HSE06 on r2SCAN geometries run on amorphous InGaZnO4, Zn atom (bonded to 4 O; 3.62 Å from the defect) at interstitial H (charge -1; as H on metal; nearest metals Zn at 1.6 Å, Ga at 1.8 Å, Ga at 2.7 Å, In at 3.1 Å and Ga at 3.3 Å) (remark: such values missed their lab check; a learned potential made the glass; usually not the lowest form at this charge) finished: quadrupole coupling C_Q of ⁶⁷Zn = 27.8 MHz